Computed values

Calculations on the reaction CuCl* → Cu* + Cl* on Al-terminated θ-CuAl2(001) precovered with 4.1 CH3 per nm² (supercell area of 1.46 nm²) with harmonic transition-state theory on rev-vdW-DF2 (remark: this method missed its lab check on clean surfaces' barriers; the surface itself rearranges; an adsorbed atom has sunk below the surface; no saddle, as the path falls straight to the products) yield a log₁₀(k_−1/s⁻¹), reverse step, per site with θ = 1 for each reacting adsorbate, T = 300 °C of 7.4.
Calculations on a freestanding 0.64 nm (001) film of titanium disilicide [Fddd, no. 70] (a < b < c, 3 atomic layers thick, ordered N adlayer on the top surface at 5.1 atoms/nm²) with r²SCAN yield a DOS(E_F) normalised by the number of atoms in the conductor of 0.387 states/(eV atom).
With rev-vdW-DF2, we obtain for SiH4 adsorbed on Ru(0001) already carrying 11.8 Si adatoms per square nanometre (supercell area of 1.02 nm²) (remark: an adsorbed state may be short-lived; the layer has a lower arrangement that the search missed) a maximum Si-H bond length within the adsorbate of 1.50 angstrom.
Calculations on scandium at the lanthanum position (Sc_La) in hexagonal lanthana [P-3m1, no. 164] (most stable geometry for each charge state) with r²SCAN (remark: not checked against measurements) yield a charge-state +1 relaxation volume, Fermi level pinned to the valence band edge of -3.9 Å^3 and a trace of the relaxation volume tensor for q = +1, E_F at the CBM of -3.6 Å^3.
Calculations on the gas-phase dissociation InMe2(OSiMe3) → InMe2 + OSiMe3 with r2SCAN-D4//ωB97X-D3(BJ) (remark: not checked against measurements) yield a bond strength (BDE, 0 K) of 3.99 eV.
With r²SCAN, we obtain for Ca-substituted polar orthorhombic Hf0.5Zr0.5O2 with Ca on 3.12% of cation sites and 1.56% of the O sites vacant to compensate it (Zr16Hf15CaO63 SQS (one configuration), (111) film strained biaxially by +3%, collective polarization reversal with role reversal of polar and spacer layers) (remark: not checked against measurements) a polarisation switching barrier of 34.3 meV per formula unit, an E_reversed − E_initial (dopants fixed in place) of 6.1 meV per formula unit and a P_s along c (ΔP/2) of 37.8 μC cm⁻².
With rev-vdW-DF2, we obtain for the reaction SiCl* + H* → HCl* + Si* on Si-terminated Mo5Si3(110) (remark: not checked against measurements) a reaction energy for separately adsorbed reactants and products of 1.77 eV.
With ωB97M-V/SMD//B3LYP-D4, we obtain for the attack of HF(aq) that breaks the Si–N bond of SiF3-NH2 (a cluster representing silicon nitride) (3 extra explicit H2O, [etchant] = 1 M, associative pathway) (remark: this method missed its lab check; the change with temperature is unreliable; ωB97M-V's Si-N barriers are far below those from measured etch rates) an effective activation Gibbs energy at 80 °C (maximum rise above the lowest preceding minimum, reactants included) of 73.0 kJ mol⁻¹ and a base-10 logarithm of the per-bond Eyring rate in s⁻¹ at 80 °C and an etchant concentration of 1 mol L⁻¹ of 2.1.
Calculations on the bond scission of adsorbed SiHCl2 that gives SiHCl* and Cl* on nickel (111) with harmonic transition-state theory on rev-vdW-DF2 (remark: this method missed its lab check on barriers) yield a log10(k_f/s⁻¹) at 200 °C of 12.0, a log10(k_f/s⁻¹) at 300 °C of 12.1, a log10(k_f/s⁻¹) at 400 °C of 12.1 and a log₁₀(k_−1/s⁻¹), reverse step, per site with θ = 1 for each reacting adsorbate, T = 300 °C of 7.6.
With HSE, we obtain for V_O near the interfaces of a Hf0.5Zr0.5O2/SiO2 bilayer on Si(001) (2.3 Å into the amorphous SiO2 from interface 3, the second interface of SiO2 with Hf0.5Zr0.5O2, at a site bonded to 2 Si) (remark: one site in one model; one charge is only metastable; not converged with the cell's size; this method missed its lab check) a (+1/0) charge transition level above the Si VBM of -1.02 eV, a depth of the (+1/0) transition level below the Si conduction band edge of 2.14 eV, an ε(+1/0) − E_VBM, a-Hf0.5Zr0.5O2 of 2.27 eV, a depth of the (+1/0) defect level below the conduction band edge of amorphous Hf0.5Zr0.5O2 of 3.04 eV, an ε(+1/0) − E_VBM, a-SiO2 of 2.81 eV and a depth of the (+1/0) defect level below the conduction band edge of amorphous SiO2 of 4.66 eV.
With GGA-PBEsol, we obtain for gallium at the Σ5 (210)[001] symmetric tilt grain boundary in fcc silver (areal solute density 1/0.75 nm⁻²) (remark: the same calculation in r2SCAN missed its lab check) a min E_seg vs. substitutional solute in bulk Ag (E_seg < 0: segregation favored) of -0.38 eV.
Calculations on the ligand transfer F* + SiHCl(CH3)2 → Cl* + SiHF(CH3)2, which hands Cl to the added Zr atom (originally bonded to 6 F) on β-phase ZrF4(100) with a single added ZrF4 unit (1.54 nm² supercell) with r2SCAN+rVV10 yield an interatomic Cl-Zr distance in the activated complex (bond made by the reaction) of 2.52 angstrom, an interatomic Si-F distance in the activated complex (bond made by the reaction) of 1.96 angstrom, an interatomic Si-Cl distance in the activated complex (bond cleaved by the reaction) of 2.49 angstrom, an interatomic F-Zr distance in the activated complex (bond cleaved by the reaction) of 2.05 angstrom and a lower bound for the TS imaginary mode (magnitude) of 190 1/cm.
With r2SCAN+rVV10, we obtain for a C atom (in C2H3O; bonded to O and C, and to Co of the surface) of reacted acetic acid (split into C2H3O (on Co and Si) and OH (on Si)) on Si-terminated bare CoSi2(111) surface (outermost trilayer Si-Co-Si) (adsorbed at an areal density of 0.91/nm²) (remark: other products may be lower) a C–O bond length of 1.32 angstrom, a bond distance R(C–C) of 1.49 angstrom, a C–Co bond length to the surface of 1.87 angstrom and a vertical position with respect to the top non-H surface atom prior to adsorption of 1.4 angstrom.
Calculations on N-N bond scission in adsorbed N2 to give 2 N* on Rh(111) precovered by 9.9 O nm⁻² (supercell area of 1.01 nm²) with optB88-vdW//rev-vdW-DF2 (remark: not checked against measurements; the layer rearranges into a higher form than its reference, and a lower one may exist; the search may have missed a lower arrangement of the layer) yield a reaction energy for separately adsorbed reactants and products of 2.61 eV.
With r2SCAN+rVV10, we obtain for an isolated slab with 6 metal-atom layers built from bulk ferroelectric Pca21 Hf0.5Zr0.5O2 in the (100) orientation (2 H2O adsorbed for every 26 Å² of each face, alternately stacked Hf and Zr planes, polar direction parallel to c) (remark: the same calculation in HSE06 missed its lab check; sensitive to the arrangement of H; the k-mesh can miss a band edge) an E_vac − E_VBM(bulk) at the positive polar surface of 6.08 eV and an ionization energy from the bulk VBM at the negative polar surface of 6.00 eV.
With optB88-vdW//r2SCAN+rVV10, we obtain for the reaction [C3H7O]* + Mo(CO)6 → [C3H7O]Mo(CO)5* + CO at a full inhibitor layer of isopropanol (bound by iPrOH → C3H7O* + ½ H2; 4.0 per nm²), less one molecule per cell, on bare (110) face of tungsten (surface cell area 1.48 nm²) (remark: not checked against measurements; other bonds change too) an adsorbed-product state energy with respect to the isolated reactants of -2.64 eV and an energy of the separated products relative to the separated reactants of -2.49 eV.
With r2SCAN+rVV10, we obtain for the reaction O-H* + HfCl4 → O-HfCl3* + HCl at a full inhibitor layer of trimethoxy(propyl)silane (bound by Si(nPr)(OMe)3 + H* → SiC5H13O2* + CH4O; 2.8 per nm²) on amorphous SiO2 surface bearing 4.1 OH groups per nm² (surface cell area 1.45 nm²) (remark: an unconfirmed saddle; one patch of a glass that a learned potential made; the slab has a lower form) a transition-state H–Cl distance (reacting atoms) of 1.70 angstrom, a transition-state Hf–O distance (reacting atoms) of 2.22 angstrom, a transition-state O–H distance (reacting atoms) of 1.07 angstrom and a transition-state Hf–Cl distance (reacting atoms) of 3.31 angstrom.
With B3LYP-D4/C-PCM, we obtain for the first transition state in the aqueous cleavage of the B-O bond of B(OH)2-OB(OH)2 (a cluster model of B2O3) by acid hydrolysis with H3O⁺ (3 further explicit waters, etchant at 1 mol/L, associative path; at this point: B-O forms) a B–O_LG distance (LG: leaving group) of 1.398 angstrom, an imaginary frequency magnitude of 227 1/cm, a forming B–O bond distance of 1.949 angstrom and an entering group–reaction centre–leaving group angle of 100 deg.
With r2SCAN+rVV10, we obtain for a supported Al_2 cluster on bare GaN(10-10) (best structure from the search, no reaction with the substrate) (remark: this method missed its lab check) an energy gain per atom on clustering of isolated adatoms (positive if clustering is favourable) of 0.31 eV, an adatom detachment energy (one atom, final state an isolated adatom) of 0.62 eV, a ΔE per atom relative to bulk metal of 0.34 eV and an E_bind per atom, free-atom reference (positive = stable) of 3.40 eV.
With transition-state theory on HSE06-D3(BJ)//r2SCAN+rVV10, we obtain for the reaction SiH2Cl2(g) → SiH2Cl* + Cl* (dissociative adsorption) at two top atoms that surface each other across a trough (bare Si and bare Si) on otherwise H-terminated Si(110) (1.25 nm² supercell) (remark: r2SCAN+rVV10 missed its lab check on barriers; a lower path may exist) a log₁₀ of the first-order rate constant for reaction from the adsorbed state, in s⁻¹, at 800 °C of 10.0 and a log₁₀ of the first-order rate constant for reaction from the adsorbed state, in s⁻¹, at 1000 °C of 10.3.
Calculations on the reaction Al(CH3CH(CH3)O)I2* → AlI2* + CH3CH(CH3)O* on Al-terminated γ-TiAl(110) with rev-vdW-DF2 (remark: this method missed its lab check) yield an activation energy from the adsorbed reactant of 0.78 eV and an energy of the activated complex relative to the reactant in the gas phase of -2.05 eV.
With dielectric-dependent r2SCAN hybrid on r2SCAN geometries, we obtain for the N-site vacancy at the screw-type threading dislocation with Burgers vector c in aluminum nitride [P63mc, no. 186] (b = [0001], line direction [0001], lowest-energy core found, one defect every 10.0 Å along the line) (remark: the same calculation in r2SCAN missed its lab check in Si) a defect–dislocation interaction energy at defect charge q = +1, with attraction counted as positive of 3.71 eV.
Calculations on chromium at the gallium position (Cr_Ga) in monoclinic gallium(III) oxide (Ga site with 4 O ligands, mean bond length 1.84 Å, net spin moment 1 μB when the charge is +2 and 2 μB when it is +1, metastable geometry at charge +1) with HSE06 + one-dimensional multiphonon theory (remark: the host also self-traps holes; the repulsion is overstated; such values missed their lab check badly, and real capture can be far faster) yield a direct multiphonon hole capture cross-section at room temperature, charge state +1 of 3.4e-21 cm², a direct multiphonon hole capture cross-section at 150 K, charge state +1 of 1.3e-22 cm², a direct multiphonon hole capture cross-section at 450 K, charge state +1 of 1.4e-20 cm², a hole capture coefficient C_p at room temperature by direct multiphonon capture, initial charge state +1 of 2e-14 cm³/s and an activation energy of the hole capture cross section near 300 K for charge state +1 of 0.10 eV.
Calculations on (0001)-oriented wurtzite AlN between short-circuited (110)-oriented VN electrodes (8-cation-layer monodomain film, abrupt interfaces, NaCl-type VN strained to match) with PBEsol on r2SCAN+rVV10 geometries (remark: the same calculation in r2SCAN+rVV10 missed its lab check; the electrode is strained by up to 7.3%; an electrode reconstructed; includes any change in the interface's bonding) yield an electron barrier with polarization pointing away from the electrode minus that with it pointing toward the electrode of 0.44 eV.